Compound; Space group; Case; Functional; Remark; Calculated band gap [eV]; expt.
α-germanium(II) telluride; -; under +3.6% shear between [11-20] and [1-100]; HSEsol; -; 0.42; unstrained GeTe (R3m): optical gap = 0.8 eV (crystalline, approximate absorption edge, probably Burstein-shifted above the true gap)
ScAgSeTe; R-3m; pressurized to 1 GPa; DD-r2SCANH; -; 1.67; -
MnSnNi₁₀; C2/m; -; LDA; -; 0.00; -
BiMoN3; Cmcm; -; HISS; -; 1.41; -
AlRhF6; R-3; -; WC; -; 1.74; -
FeNi₃S₄; P-43m; -; r2SCAN; doubtful; 0.00; -
TiNb₂Ru₂N₅; P3m1; -; LDA; -; 0.00; -
MnPd7; Fm-3m; on the lattice of MnFe7; r2SCAN; -; 0.00; -
In₂GaP₃; I-4m2; pressurized to 2 GPa; HSE06; -; 1.82; -
Fr₂Tl₂IBr₃; Pm; -; HSE06; -; 3.89; -
MgAu3B; Amm2; on the lattice of MgRh3B; HISS; -; 0.00; -
KTlH₂F₄; I422; -; HSE06; -; 5.94; -